Computed values

Task: estimate the r2SCAN ΔSCF on r2SCAN+rVV10 geometries result for an Al atom (bonded to 3 Cl, and to 2 F of the surface) of intact adsorbed AlCl3 on AlN(0001), with three F for every four top Al atoms (coverage 1.00 per nm²) (remark: its lab check passed, but had no case like this; the slab has an unscreened polarization field; partly dissociated, with a bond stretched by over 18%; at best metastable, as a reacted form is lower; a bond of the surface opens).
Answer: relaxation contribution to the Al 2p3/2 chemical shift with respect to the substrate peak 0.71 eV